DFT results

Cu3Sn (#194), H_i⁰, simulation box of 24 atoms; BLYP; electronic density of states near the Fermi level (within about 0.4 eV) 0.262 states/eV per atom
VTiCN (#160), Va_N⁰, simulation box of 28 atoms; PBEsol; electronic density of states near the Fermi level (within about 0.4 eV) 0.447 states/eV per atom
RuCuAl4 (#123), Zn_Al, x_Zn = 6.25%; PBEsol; electronic density of states near the Fermi level (within about 0.4 eV) 0.369 states/eV per atom
Ti3IrSi4 (#6), Ge_Si (site 2 of 4), x_Ge = 6.25%; PBEsol (remark: doubtful: the average over energy may be far from the value at the Fermi level itself, and can even change the other way); electronic density of states near the Fermi level (within about 0.4 eV) 0.562 states/eV per atom
C15 YIr2 (Fd-3m), neutral Ir-on-Y antisite, 24-atom cell; PBEsol; electronic density of states near the Fermi level (within about 0.4 eV) 0.855 states/eV per atom
TaC (I4/mmm), neutral Ta vacancy, under -1.6% of biaxial strain in the (001) plane, 32-atom cell; rSCAN; electronic density of states near the Fermi level (within about 0.4 eV) 0.297 states/eV per atom
Ge (#141), Vac_Ge⁰, +0.5% biaxial strain in the (001) plane, 32-atom supercell; PBEsol; electronic density of states near the Fermi level (within about 0.4 eV) 0.232 states/eV per atom
CoNi3Si8 (#221), Co_i⁰, simulation box of 24 atoms; MS2; electronic density of states near the Fermi level (within about 0.4 eV) 0.198 states/eV per atom